| compound | space group | system | theory | remark | result |
|---|---|---|---|---|---|
| WSiC2 | P63mc | +3% equibiaxial strain in (0001) | r2SCAN | without LO-TO splitting | ω_max(Γ) 725 cm-1 |
| perovskite-type Mn4C | - | -3% equibiaxial strain in (111) | SevenNet-l3i5 (machine-learned potential) | - | volume 10.3 Å³/atom |
| Fe5Co3 | Im-3m | -1.5% equibiaxial strain in (111) | EAM (force field) | - | volume 11.2 Å³/atom |
| Li2TaNbO6 | C2/m | - | PBEsol | - | a-axis length 5.040 angstrom; cell parameter along the b axis 9.596 angstrom; c 10.09 angstrom; D_calc 5.347 g/cm^3; average nearest-neighbor distance ⟨dNN⟩ 1.976 angstrom; β angle of the conventional unit cell 102.4 deg |